Calculated properties

| crystal | symmetry | system | theory | remark | result |
|---|---|---|---|---|---|
| CdBeTe<sub>2</sub> | I-42d | n-type conduction | r2SCAN with spin–orbit coupling | - | Seebeck coefficient (1e+18 cm⁻³ doping, 600 K) -586 μV K⁻¹; Seebeck coefficient (1e+19 cm⁻³ doping, 600 K) -390 μV K⁻¹; Seebeck coefficient (1e+20 cm⁻³ doping, 600 K) -217 μV K⁻¹; Seebeck coefficient (1e+21 cm⁻³ doping, 600 K) -94 μV K⁻¹ |
| PbZrO3 | R-3 | holes | r2SCAN with spin–orbit coupling | - | Seebeck coefficient (1e+18 cm⁻³ doping, 600 K) 616 μV K⁻¹; Seebeck coefficient (1e+19 cm⁻³ doping, 600 K) 419 μV K⁻¹; Seebeck coefficient (1e+20 cm⁻³ doping, 600 K) 232 μV K⁻¹; Seebeck coefficient (1e+21 cm⁻³ doping, 600 K) 77 μV K⁻¹ |
| Sr<sub>5</sub>As<sub>4</sub> | Cmce | hole carriers | r2SCAN with spin–orbit coupling | The undoped crystal's own electrons and holes change the coefficient by 10 μV/K or more up to 10¹⁸ per cm³ at 600 K and up to 10¹⁹ at 900 K, and the second set's often at heavier doping and lower temperature too. Those values hang on the gap, and on giving electrons and holes the same relaxation time. r2SCAN usually makes a gap too narrow. HSE06 gives these bands a gap of 1.03 eV | Seebeck coefficient (1e+18 cm⁻³ doping, 600 K) 468 μV K⁻¹; Seebeck coefficient (1e+19 cm⁻³ doping, 600 K) 403 μV K⁻¹; Seebeck coefficient (1e+20 cm⁻³ doping, 600 K) 207 μV K⁻¹; Seebeck coefficient (1e+21 cm⁻³ doping, 600 K) 38 μV K⁻¹ |
| rock-salt PbSe | Fm-3m | holes | r2SCAN with spin–orbit coupling | The undoped crystal's own electrons and holes change the coefficient by 10 μV/K or more up to 10¹⁸ per cm³ at 300 K, up to 10¹⁹ at 600 K and up to 10²⁰ at 900 K, and the second set's often at heavier doping and lower temperature too. Those values hang on the gap, and on giving electrons and holes the same relaxation time. r2SCAN usually makes a gap too narrow. HSE06 gives these bands a gap of 0.14 eV | Seebeck coefficient (1e+18 cm⁻³ doping, 600 K) 28 μV K⁻¹; Seebeck coefficient (1e+19 cm⁻³ doping, 600 K) 173 μV K⁻¹; Seebeck coefficient (1e+20 cm⁻³ doping, 600 K) 139 μV K⁻¹; Seebeck coefficient (1e+21 cm⁻³ doping, 600 K) 97 μV K⁻¹ |
| AgHg<sub>2</sub>InS<sub>4</sub> | I-42m | hole carriers | HSE06 with spin–orbit coupling | - | Seebeck coefficient (1e+18 cm⁻³ doping, 600 K) 657 μV K⁻¹; Seebeck coefficient (1e+19 cm⁻³ doping, 600 K) 460 μV K⁻¹; Seebeck coefficient (1e+20 cm⁻³ doping, 600 K) 272 μV K⁻¹; Seebeck coefficient (1e+21 cm⁻³ doping, 600 K) 113 μV K⁻¹ |
| BaNpO4(OH)·H2O | P-1 | holes | HSE06 with spin–orbit coupling | - | Seebeck coefficient (1e+18 cm⁻³ doping, 600 K) 730 μV K⁻¹; Seebeck coefficient (1e+19 cm⁻³ doping, 600 K) 532 μV K⁻¹; Seebeck coefficient (1e+20 cm⁻³ doping, 600 K) 334 μV K⁻¹; Seebeck coefficient (1e+21 cm⁻³ doping, 600 K) 139 μV K⁻¹ |
| WMoSe<sub>4</sub> | P-6m2 | n-type conduction | HSE06 with spin–orbit coupling | - | Seebeck coefficient (1e+18 cm⁻³ doping, 600 K) -678 μV K⁻¹; Seebeck coefficient (1e+19 cm⁻³ doping, 600 K) -480 μV K⁻¹; Seebeck coefficient (1e+20 cm⁻³ doping, 600 K) -288 μV K⁻¹; Seebeck coefficient (1e+21 cm⁻³ doping, 600 K) -121 μV K⁻¹ |
| Sr<sub>2</sub>TaN<sub>3</sub> | C2/c | n-type conduction | HSE06 with spin–orbit coupling | - | Seebeck coefficient (1e+18 cm⁻³ doping, 600 K) -725 μV K⁻¹; Seebeck coefficient (1e+19 cm⁻³ doping, 600 K) -527 μV K⁻¹; Seebeck coefficient (1e+20 cm⁻³ doping, 600 K) -330 μV K⁻¹; Seebeck coefficient (1e+21 cm⁻³ doping, 600 K) -143 μV K⁻¹ |
| Y<sub>2</sub>BeO<sub>4</sub> | Pnma | n-type conduction | HSE06 with spin–orbit coupling | - | Seebeck coefficient (1e+18 cm⁻³ doping, 600 K) -502 μV K⁻¹; Seebeck coefficient (1e+19 cm⁻³ doping, 600 K) -306 μV K⁻¹; Seebeck coefficient (1e+20 cm⁻³ doping, 600 K) -131 μV K⁻¹ |
| Hg3Te2Cl2 | I213 | holes | r2SCAN with spin–orbit coupling | - | Seebeck coefficient (1e+18 cm⁻³ doping, 600 K) 801 μV K⁻¹; Seebeck coefficient (1e+19 cm⁻³ doping, 600 K) 603 μV K⁻¹; Seebeck coefficient (1e+20 cm⁻³ doping, 600 K) 404 μV K⁻¹; Seebeck coefficient (1e+21 cm⁻³ doping, 600 K) 206 μV K⁻¹ |
| zavaritskite (bismuth oxide fluoride) | - | hole carriers | HSE06 with spin–orbit coupling | - | Seebeck coefficient (1e+18 cm⁻³ doping, 600 K) 773 μV K⁻¹; Seebeck coefficient (1e+19 cm⁻³ doping, 600 K) 574 μV K⁻¹; Seebeck coefficient (1e+20 cm⁻³ doping, 600 K) 377 μV K⁻¹; Seebeck coefficient (1e+21 cm⁻³ doping, 600 K) 184 μV K⁻¹ |
| Ge3Se2S | C2/m | holes | HSE06 with spin–orbit coupling | - | Seebeck coefficient (1e+18 cm⁻³ doping, 600 K) 176 μV K⁻¹; Seebeck coefficient (1e+19 cm⁻³ doping, 600 K) 170 μV K⁻¹; Seebeck coefficient (1e+20 cm⁻³ doping, 600 K) 79 μV K⁻¹ |
| Ca2Zr3O8 | C2/m | holes | HSE06 with spin–orbit coupling | - | Seebeck coefficient (1e+18 cm⁻³ doping, 600 K) 802 μV K⁻¹; Seebeck coefficient (1e+19 cm⁻³ doping, 600 K) 604 μV K⁻¹; Seebeck coefficient (1e+20 cm⁻³ doping, 600 K) 406 μV K⁻¹; Seebeck coefficient (1e+21 cm⁻³ doping, 600 K) 207 μV K⁻¹ |
| SrZn<sub>2</sub>As<sub>2</sub> | P-3m1 | hole carriers | r2SCAN with spin–orbit coupling | The undoped crystal's own electrons and holes change the coefficient by 10 μV/K or more up to 10¹⁹ per cm³ at 900 K, and the second set's often at heavier doping and lower temperature too. Those values hang on the gap, and on giving electrons and holes the same relaxation time. r2SCAN usually makes a gap too narrow. HSE06 gives these bands a gap of 1.05 eV | Seebeck coefficient (1e+18 cm⁻³ doping, 600 K) 490 μV K⁻¹; Seebeck coefficient (1e+19 cm⁻³ doping, 600 K) 307 μV K⁻¹; Seebeck coefficient (1e+20 cm⁻³ doping, 600 K) 146 μV K⁻¹; Seebeck coefficient (1e+21 cm⁻³ doping, 600 K) 58 μV K⁻¹ |
| Ca<sub>6</sub>PtO<sub>8</sub> | Fm-3m | hole carriers | HSE06 with spin–orbit coupling | - | Seebeck coefficient (1e+18 cm⁻³ doping, 600 K) 773 μV K⁻¹; Seebeck coefficient (1e+19 cm⁻³ doping, 600 K) 575 μV K⁻¹; Seebeck coefficient (1e+20 cm⁻³ doping, 600 K) 376 μV K⁻¹; Seebeck coefficient (1e+21 cm⁻³ doping, 600 K) 174 μV K⁻¹ |
| MgCdTe<sub>2</sub> | Cm | hole carriers | HSE06 with spin–orbit coupling | - | Seebeck coefficient (1e+18 cm⁻³ doping, 600 K) 599 μV K⁻¹; Seebeck coefficient (1e+19 cm⁻³ doping, 600 K) 402 μV K⁻¹; Seebeck coefficient (1e+20 cm⁻³ doping, 600 K) 213 μV K⁻¹; Seebeck coefficient (1e+21 cm⁻³ doping, 600 K) 70 μV K⁻¹ |
| cubic pyrochlore calcium pyroniobate | - | n-type conduction | r2SCAN with spin–orbit coupling | - | Seebeck coefficient (1e+18 cm⁻³ doping, 600 K) -629 μV K⁻¹; Seebeck coefficient (1e+19 cm⁻³ doping, 600 K) -432 μV K⁻¹; Seebeck coefficient (1e+20 cm⁻³ doping, 600 K) -245 μV K⁻¹; Seebeck coefficient (1e+21 cm⁻³ doping, 600 K) -114 μV K⁻¹ |
| lapieite (CuNiSbS<sub>3</sub>) | - | hole carriers | r2SCAN with spin–orbit coupling | The undoped crystal's own electrons and holes change the coefficient by 10 μV/K or more up to 10¹⁹ per cm³ at 600 K and up to 10²⁰ at 900 K, and the second set's often at heavier doping and lower temperature too. Those values hang on the gap, and on giving electrons and holes the same relaxation time. r2SCAN usually makes a gap too narrow. HSE06 gives these bands a gap of 1.39 eV | Seebeck coefficient (1e+18 cm⁻³ doping, 600 K) 119 μV K⁻¹; Seebeck coefficient (1e+19 cm⁻³ doping, 600 K) 441 μV K⁻¹; Seebeck coefficient (1e+20 cm⁻³ doping, 600 K) 312 μV K⁻¹; Seebeck coefficient (1e+21 cm⁻³ doping, 600 K) 138 μV K⁻¹ |
| Sr<sub>2</sub>P<sub>2</sub>TeO<sub>9</sub> | P-1 | n-type conduction | HSE06 with spin–orbit coupling | - | Seebeck coefficient (1e+18 cm⁻³ doping, 600 K) -666 μV K⁻¹; Seebeck coefficient (1e+19 cm⁻³ doping, 600 K) -467 μV K⁻¹; Seebeck coefficient (1e+20 cm⁻³ doping, 600 K) -269 μV K⁻¹; Seebeck coefficient (1e+21 cm⁻³ doping, 600 K) -78 μV K⁻¹ |
| BaSn<sub>2</sub>O<sub>3</sub> | C2/c | hole carriers | r2SCAN with spin–orbit coupling | - | Seebeck coefficient (1e+18 cm⁻³ doping, 600 K) 628 μV K⁻¹; Seebeck coefficient (1e+19 cm⁻³ doping, 600 K) 429 μV K⁻¹; Seebeck coefficient (1e+20 cm⁻³ doping, 600 K) 234 μV K⁻¹; Seebeck coefficient (1e+21 cm⁻³ doping, 600 K) 70 μV K⁻¹ |
| CaAl<sub>2</sub>O(BO<sub>3</sub>)<sub>2</sub> | R-3c | hole carriers | r2SCAN with spin–orbit coupling | The holes are so heavy that they may hop rather than move in bands, which the calculation assumes | Seebeck coefficient (1e+18 cm⁻³ doping, 600 K) 850 μV K⁻¹; Seebeck coefficient (1e+19 cm⁻³ doping, 600 K) 652 μV K⁻¹; Seebeck coefficient (1e+20 cm⁻³ doping, 600 K) 453 μV K⁻¹; Seebeck coefficient (1e+21 cm⁻³ doping, 600 K) 254 μV K⁻¹ |
| TmP | Fm-3m | holes | r2SCAN with spin–orbit coupling | The undoped crystal's own electrons and holes change the coefficient by 10 μV/K or more up to 10²¹ per cm³ at 300 K, up to 10²¹ at 600 K and up to 10²¹ at 900 K, and the second set's often at heavier doping and lower temperature too. Those values, of which some even have their sign reversed, hang on the overlap, and on giving electrons and holes the same relaxation time. r2SCAN can close a real gap. In the DFT code and without spin-orbit coupling, HSE06 gives these bands no gap | Seebeck coefficient (1e+18 cm⁻³ doping, 600 K) -9 μV K⁻¹; Seebeck coefficient (1e+19 cm⁻³ doping, 600 K) -9 μV K⁻¹; Seebeck coefficient (1e+20 cm⁻³ doping, 600 K) -7 μV K⁻¹; Seebeck coefficient (1e+21 cm⁻³ doping, 600 K) 17 μV K⁻¹ |
| Zn<sub>3</sub>BeO<sub>4</sub> | Pmn2<sub>1</sub> | hole carriers | HSE06 with spin–orbit coupling | - | Seebeck coefficient (1e+18 cm⁻³ doping, 600 K) 724 μV K⁻¹; Seebeck coefficient (1e+19 cm⁻³ doping, 600 K) 527 μV K⁻¹; Seebeck coefficient (1e+20 cm⁻³ doping, 600 K) 334 μV K⁻¹; Seebeck coefficient (1e+21 cm⁻³ doping, 600 K) 170 μV K⁻¹ |
| orthorhombic bismuth orthotantalate | - | n-type conduction | r2SCAN with spin–orbit coupling | - | Seebeck coefficient (1e+18 cm⁻³ doping, 600 K) -682 μV K⁻¹; Seebeck coefficient (1e+19 cm⁻³ doping, 600 K) -484 μV K⁻¹; Seebeck coefficient (1e+20 cm⁻³ doping, 600 K) -290 μV K⁻¹; Seebeck coefficient (1e+21 cm⁻³ doping, 600 K) -118 μV K⁻¹ |